Calculated properties

Within vdW-DF-C09, monoclinic SrPt₂Zn₃ [#12] is found to have a calculated VBM–CBM gap of 0.00 eV.

Within PBEsol+SOC, Cs2PuCl6 [P-3m1] (remark: doubtful: the gap is so narrow that the bands may be inverted) is found to have an electron effective mass of 5.73 m₀.